Computed values

[MACE-MPA-0 (machine-learned potential)] Ru6Si5Ti (Cmmm): shear modulus (Hill average) = 129.7 GPa, Young's modulus (Hill average) = 340.4 GPa, Poisson's ratio (Hill average) = 0.312, longitudinal speed of sound in a polycrystal = 7.458 km/s, transverse speed of sound in a polycrystal = 3.897 km/s, elastic Debye temperature = 553.8 K
[MACE-MPA-0 (machine-learned potential)] BaCu5MgP2 (P4/mmm): elastic constant C44 = 35.97 GPa, Poisson's ratio (Hill average) = 0.312, longitudinal speed of sound in a polycrystal = 4.270 km/s, transverse speed of sound in a polycrystal = 2.232 km/s, elastic Debye temperature = 288.8 K
[r²SCAN] BeS5Zn4 (R3m): formation energy = -1.00 eV/atom
[PET-OMat-S (machine-learned potential)] AgMg3Y4 (P4/mmm), -0.5% biaxial strain in the (110) plane: energy relative to the unstrained cell = 0.390 meV/atom, mean in-plane stress, positive in tension = -0.476 GPa
[HSE] Al5Co4W (P4/mmm): net magnetic moment = 0.19 μB/atom
[LDA] AuCuSn (I4/mmm), +3% biaxial strain in the (001) plane, other dimensions held: density of states within about 0.2 eV of the Fermi level = 0.308 states/eV per atom, energy relative to the unstrained cell = 20.35 meV/atom, mean in-plane stress, positive in tension = 5.864 GPa
[PET-OMat-S (machine-learned potential)] PtMo2Si2 (C2/m): shear modulus (Hill average) = 46.23 GPa, Young's modulus (Hill average) = 129.1 GPa, Poisson's ratio (Hill average) = 0.396, longitudinal speed of sound in a polycrystal = 5.196 km/s, transverse speed of sound in a polycrystal = 2.158 km/s, elastic Debye temperature = 295.9 K
[GGA-PBEsol] Cd3O8Pb5 (Cm): volume = 17.2 Å³/atom
[r2SCAN+rVV10] C6H4S4 (P21/c), at 6 GPa: computed band gap = 0.88 eV
[HSE] F3NaTa (Imma), on the lattice of NaVF3 (remark: doubtful: a missing or small moment may come from starting with too little spin, or none): computed band gap = 0.00 eV
[BLYP] Co2FeNi (I4/mmm): formation energy = -0.01 eV/atom
[GGA-PBEsol] C2Cr2Hf3N3 (R3m): net magnetic moment = 0.41 μB/atom